Calculated properties

Crystal, Space group, System, Method, Theoretical band-gap energy [eV]
tetragonal tungsten(VI) sulfide, P4/ncc, -, PBE0, 2.36
orthorhombic ZrTeO4, Cmmm, -, r²SCANh, 2.04
Mg3CdO4, Pm-3m, at 6 GPa, DFT (PBEsol), 1.17
cubic VFeSb, F-43m, -, DFT-LDA, 0.28